Computed values

AgTe$_{2}$Y (I$\bar{4}$2d, #122) by DFT-PBEsol -> elastic stiffness c33 49.38 GPa, elastic stiffness c44 3.50 GPa, Voigt-Reuss-Hill Poisson ratio ν$_{VRH}$ 0.459, v$_{L}$ (polycrystal) 2.941 km/s, aggregate shear-wave velocity V$_{S}$ 0.807 km/s, Debye temperature (elastic) 83.36 K
Ni$_{3}$RuV$_{2}$ (P4/mmm, #123) by DFT-PBEsol -> elastic stiffness c33 360.7 GPa, elastic stiffness c44 153.6 GPa, Voigt-Reuss-Hill Poisson ratio ν$_{VRH}$ 0.307, v$_{L}$ (polycrystal) 6.590 km/s, aggregate shear-wave velocity V$_{S}$ 3.477 km/s, Debye temperature (elastic) 510.7 K
PdSr$_{5}$ (P4/mmm, #123) by DFT-PBEsol -> elastic stiffness c33 30.11 GPa, elastic stiffness c44 9.53 GPa, Voigt-Reuss-Hill Poisson ratio ν$_{VRH}$ 0.294, v$_{L}$ (polycrystal) 2.863 km/s, aggregate shear-wave velocity V$_{S}$ 1.546 km/s, Debye temperature (elastic) 148.4 K
La$_{2}$Sb$_{2}$Te$_{3}$ (R$\bar{3}$m, #166) by rVV10 -> elastic stiffness c33 60.21 GPa, elastic stiffness c44 10.08 GPa, Voigt-Reuss-Hill Poisson ratio ν$_{VRH}$ 0.338, v$_{L}$ (polycrystal) 2.695 km/s, aggregate shear-wave velocity V$_{S}$ 1.332 km/s, Debye temperature (elastic) 136.6 K
COS (R3m, #160) by rVV10 -> elastic stiffness c33 38.36 GPa, elastic stiffness c44 2.62 GPa, Voigt-Reuss-Hill Poisson ratio ν$_{VRH}$ 0.286
CV$_{2}$ (P$\bar{3}$m1, #164) by DFT-PBEsol -> elastic stiffness c33 473.5 GPa, elastic stiffness c44 55.43 GPa, Voigt-Reuss-Hill Poisson ratio ν$_{VRH}$ 0.317, v$_{L}$ (polycrystal) 7.870 km/s, aggregate shear-wave velocity V$_{S}$ 4.071 km/s, Debye temperature (elastic) 618.3 K [observed: CV2 (phase not stated): Debye temperature 490 K (calorimetric, low-temperature specific heat)]
C$_{3}$MoNTi$_{3}$ (R3m, #160) by DFT-PBEsol -> elastic stiffness c33 537.4 GPa, elastic stiffness c44 222.6 GPa, Voigt-Reuss-Hill Poisson ratio ν$_{VRH}$ 0.219, v$_{L}$ (polycrystal) 9.672 km/s, aggregate shear-wave velocity V$_{S}$ 5.802 km/s, Debye temperature (elastic) 893.4 K
C$_{4}$CrV$_{3}$ (P4/mmm, #123) by HSEsol -> elastic stiffness c33 782.0 GPa, elastic stiffness c44 223.0 GPa, Voigt-Reuss-Hill Poisson ratio ν$_{VRH}$ 0.222, v$_{L}$ (polycrystal) 10.61 km/s, aggregate shear-wave velocity V$_{S}$ 6.338 km/s, Debye temperature (elastic) 1028 K
Mo$_{4}$Ta$_{3}$ (I4/mmm, #139) by DFT-PBEsol -> elastic stiffness c33 430.4 GPa, elastic stiffness c44 82.65 GPa, Voigt-Reuss-Hill Poisson ratio ν$_{VRH}$ 0.320, v$_{L}$ (polycrystal) 5.357 km/s, aggregate shear-wave velocity V$_{S}$ 2.754 km/s, Debye temperature (elastic) 363.0 K
CsNaO$_{4}$Os (I$\bar{4}$, #82) by BLYP -> elastic stiffness c33 23.58 GPa, elastic stiffness c44 4.11 GPa, Voigt-Reuss-Hill Poisson ratio ν$_{VRH}$ 0.310, v$_{L}$ (polycrystal) 2.371 km/s, aggregate shear-wave velocity V$_{S}$ 1.243 km/s, Debye temperature (elastic) 141.1 K
HgMg$_{3}$S$_{3}$Te (R3m, #160), same cell size and shape as HgCd$_{3}$S$_{3}$Te by DFT (r2SCAN) -> elastic stiffness c33 72.09 GPa, elastic stiffness c44 15.90 GPa, Voigt-Reuss-Hill Poisson ratio ν$_{VRH}$ 0.283, v$_{L}$ (polycrystal) 4.077 km/s, aggregate shear-wave velocity V$_{S}$ 2.242 km/s, Debye temperature (elastic) 245.6 K
Fe2Al3 (I4/mmm) by DFT-PBEsol -> elastic stiffness c33 223.1 GPa, elastic stiffness c44 142.2 GPa, maximum atom-resolved spin moment 0.122 μB, Voigt-Reuss-Hill Poisson ratio ν$_{VRH}$ 0.237, v$_{L}$ (polycrystal) 7.607 km/s, aggregate shear-wave velocity V$_{S}$ 4.466 km/s
Ga$_{4}$Rh$_{2}$Sc (R$\bar{3}$m, #166) by DFT (r2SCAN) -> elastic stiffness c33 222.8 GPa, elastic stiffness c44 30.75 GPa, Voigt-Reuss-Hill Poisson ratio ν$_{VRH}$ 0.364, v$_{L}$ (polycrystal) 4.901 km/s, aggregate shear-wave velocity V$_{S}$ 2.269 km/s, Debye temperature (elastic) 302.6 K
CrPt$_{6}$Ta (P$\bar{6}$m2, #187) by DFT-PBEsol -> elastic stiffness c33 427.7 GPa, elastic stiffness c44 73.86 GPa, maximum atom-resolved spin moment 2.813 μB, Voigt-Reuss-Hill Poisson ratio ν$_{VRH}$ 0.343, v$_{L}$ (polycrystal) 4.551 km/s, aggregate shear-wave velocity V$_{S}$ 2.228 km/s
Mg6SnAl (P4/mmm) by DFT (r2SCAN) -> elastic stiffness c33 88.96 GPa, Voigt-Reuss-Hill Poisson ratio ν$_{VRH}$ 0.272, v$_{L}$ (polycrystal) 5.438 km/s, aggregate shear-wave velocity V$_{S}$ 3.042 km/s, Debye temperature (elastic) 363.6 K
CrHfN (P4/nmm, #129) by hybrid DFT (HSE06) -> elastic stiffness c33 437.9 GPa, elastic stiffness c44 60.26 GPa, Voigt-Reuss-Hill Poisson ratio ν$_{VRH}$ 0.300, v$_{L}$ (polycrystal) 6.151 km/s, aggregate shear-wave velocity V$_{S}$ 3.289 km/s, Debye temperature (elastic) 481.2 K
Cs5AgO2Te (P4/mmm) by DFT-PBEsol -> elastic stiffness c33 40.18 GPa, elastic stiffness c44 5.27 GPa, Voigt-Reuss-Hill Poisson ratio ν$_{VRH}$ 0.329, v$_{L}$ (polycrystal) 2.582 km/s, aggregate shear-wave velocity V$_{S}$ 1.305 km/s, Debye temperature (elastic) 129.8 K
CoHf$_{3}$Sb$_{2}$Zr$_{3}$ (P$\bar{6}$2m, #189) by DFT (r2SCAN) -> elastic stiffness c33 196.1 GPa, elastic stiffness c44 93.49 GPa, Voigt-Reuss-Hill Poisson ratio ν$_{VRH}$ 0.248, v$_{L}$ (polycrystal) 4.834 km/s, aggregate shear-wave velocity V$_{S}$ 2.796 km/s, Debye temperature (elastic) 335.8 K
Sc4GaC2Pb (P-6m2) by hybrid DFT (HSE06) -> elastic stiffness c33 210.8 GPa, elastic stiffness c44 56.65 GPa, Voigt-Reuss-Hill Poisson ratio ν$_{VRH}$ 0.214, v$_{L}$ (polycrystal) 5.793 km/s, aggregate shear-wave velocity V$_{S}$ 3.492 km/s, Debye temperature (elastic) 438.8 K
Ti2MnRh2CuGa2 (P-4m2) by DFT-PBEsol -> elastic stiffness c33 266.3 GPa, elastic stiffness c44 110.0 GPa, Voigt-Reuss-Hill Poisson ratio ν$_{VRH}$ 0.312, v$_{L}$ (polycrystal) 5.987 km/s, aggregate shear-wave velocity V$_{S}$ 3.129 km/s, Debye temperature (elastic) 440.4 K
AsPt$_{5}$Sc (P4/mmm, #123) by DFT (r2SCAN) -> elastic stiffness c33 289.7 GPa, elastic stiffness c44 75.27 GPa, Voigt-Reuss-Hill Poisson ratio ν$_{VRH}$ 0.337, v$_{L}$ (polycrystal) 4.404 km/s, aggregate shear-wave velocity V$_{S}$ 2.186 km/s, Debye temperature (elastic) 288.3 K
Al$_{6}$MnSi$_{2}$ (P$\bar{6}$2m, #189) by DFT-PBEsol -> elastic stiffness c33 129.2 GPa, elastic stiffness c44 64.81 GPa, Voigt-Reuss-Hill Poisson ratio ν$_{VRH}$ 0.260, v$_{L}$ (polycrystal) 7.401 km/s, aggregate shear-wave velocity V$_{S}$ 4.214 km/s, Debye temperature (elastic) 563.8 K
F$_{2}$OTi (Cmmm, #65), same cell size and shape as NbOF$_{2}$ by DFT (LDA) -> elastic stiffness c33 325.6 GPa, elastic stiffness c44 48.98 GPa, Voigt-Reuss-Hill Poisson ratio ν$_{VRH}$ 0.186, v$_{L}$ (polycrystal) 7.775 km/s, aggregate shear-wave velocity V$_{S}$ 4.829 km/s, Debye temperature (elastic) 635.0 K
IrNi$_{2}$W (I4/mmm, #139) by DFT-PBEsol -> elastic stiffness c33 379.1 GPa, elastic stiffness c44 175.7 GPa, Voigt-Reuss-Hill Poisson ratio ν$_{VRH}$ 0.319, v$_{L}$ (polycrystal) 5.365 km/s, aggregate shear-wave velocity V$_{S}$ 2.766 km/s, Debye temperature (elastic) 396.4 K